Calculated properties

r2SCAN+rVV10 predicts that an antiparallel HfSe2 homobilayer switching from AbC AcB to AbC BaC stacking by interlayer sliding (εxx = εyy = +4%, atomic planes listed from the bottom, A/B/C for anions and a/b/c for cations) (remark: this method missed its lab check) has a shear domain-wall width w from the Frenkel-Kontorova (FK) model of 4.51 nm.
r2SCAN+rVV10 gives a parallel bilayer of GaSe sliding from AbbA BccB to AbbA CaaC stacking (sites lettered from the bottom, anions in capitals) (remark: this method missed its lab check) a shear domain-wall width w from the Frenkel-Kontorova (FK) model of 4.55 nm.
LDA predicts that a 0°-aligned BN bilayer undergoing interlayer slip from Ab-Bc to Ab-Ca stacking (εxx = εyy = +1%, atomic planes listed from the bottom, A/B/C for anions and a/b/c for cations) (remark: the same calculation in r2SCAN+rVV10 missed its lab check) has a shear domain-wall width w from the Frenkel-Kontorova (FK) model of 6.40 nm.
r2SCAN+rVV10 gives a parallel bilayer of MoSe2 sliding from AbA BcB to AbA CaC stacking (at -2% biaxial strain, sites lettered from the bottom, anions in capitals) (remark: this method missed its lab check) a shear domain-wall width w from the Frenkel-Kontorova (FK) model of 4.43 nm.
optB86b-vdW predicts that an antiparallel SnS2 homobilayer switching from AbC AcB to AbC BaC stacking by interlayer sliding (εxx = εyy = +2%, atomic planes listed from the bottom, A/B/C for anions and a/b/c for cations) (remark: the same calculation in r2SCAN+rVV10 missed its lab check; sensitive to the choice of valence shells) has a shear domain-wall width w from the Frenkel-Kontorova (FK) model of 3.13 nm.
LDA gives parallel-stacked bilayer WS2 along the AbA BcB → AbA CaC sliding path (stacking notation starts at the bottom, capitals mark anions) (remark: the same calculation in r2SCAN+rVV10 missed its lab check) a shear domain-wall width w from the Frenkel-Kontorova (FK) model of 3.94 nm.
optB86b-vdW predicts that a parallel bilayer of H-MoTe2 sliding from AbA BcB to AbA CaC stacking (at -1% biaxial strain, sites lettered from the bottom, anions in capitals) (remark: the same calculation in r2SCAN+rVV10 missed its lab check; sensitive to the choice of valence shells) has a shear domain-wall width w from the Frenkel-Kontorova (FK) model of 3.48 nm.
optB86b-vdW predicts that bilayer InSe (parallel, AbbA BccB → AbbA CaaC sliding) (εxx = εyy = +2%, atomic planes listed from the bottom, A/B/C for anions and a/b/c for cations) (remark: the same calculation in r2SCAN+rVV10 missed its lab check; sensitive to the choice of valence shells) has a shear domain-wall width w from the Frenkel-Kontorova (FK) model of 3.13 nm.
LDA gives an antiparallel HfS2 homobilayer switching from AbC AcB to AbC BaC stacking by interlayer sliding (εxx = εyy = -2%, atomic planes listed from the bottom, A/B/C for anions and a/b/c for cations) (remark: the same calculation in r2SCAN+rVV10 missed its lab check) a shear domain-wall width w from the Frenkel-Kontorova (FK) model of 5.03 nm.
r2SCAN+rVV10 predicts that parallel-stacked bilayer MoS2 along the AbA BcB → AbA CaC sliding path (under a normal load of 2 GPa, stacking sequence read from the bottom, uppercase = anion) (remark: this method missed its lab check) has a shear domain-wall width w from the Frenkel-Kontorova (FK) model of 3.11 nm.
r2SCAN+rVV10 gives parallel-stacked bilayer WSe2 along the AbA BcB → AbA CaC sliding path (εxx = εyy = +1%, atomic planes listed from the bottom, A/B/C for anions and a/b/c for cations) (remark: this method missed its lab check) a shear domain-wall width w from the Frenkel-Kontorova (FK) model of 4.26 nm.
rev-vdW-DF2 gives bilayer α-In2Se3 with oppositely polarized layers (tetrahedral sides inward) sliding from AcBbA BcCaB into AcBbA CaAbC registry (εxx = εyy = +1%, atomic planes listed from the bottom, A/B/C for anions and a/b/c for cations) (remark: the same calculation in r2SCAN+rVV10 missed its lab check; a layer's own planes slip at some shifts, so it may keep its form only by symmetry; sensitive to the choice of valence shells) a shear domain-wall width w from the Frenkel-Kontorova (FK) model of 3.35 nm.